{"formula": "clean Ru(0001) surface", "case": "surface Ru atom (bonded to 9 Ru, and to N of the adsorbate; 0.1 Å above the adsorbate-free surface's top heavy atom) beside intact adsorbed HNEtMe, coverage = 0.99/nm2", "xc": "RPBE ΔSCF on r2SCAN+rVV10 geometries", "remark": "its lab check passed, but had no case like this", "Ru 3d5/2 binding energy (referenced to the Fermi level, calibrated to one measured line) [eV]": 279.82, "XPS chemical shift of Ru 3d5/2 from the substrate component [eV]": -0.18}